compound & space group & case & functional & ionization potential (IP) [eV] \\
\hline
galenobismutite (PbBi2S4) & - & (100) facet & r2SCAN & 5.38 \\
Al1 Br1 Te1(001) & Pbca, no. 61 & - & r2SCAN+rVV10 & 6.95 \\
Ge3 Ni2 O8(001) & C2/m, no. 12 & - & r2SCAN+U & 6.83 \\
Sn2TeSe & P21/c & (010) surface & r2SCAN+rVV10 & 4.50 \\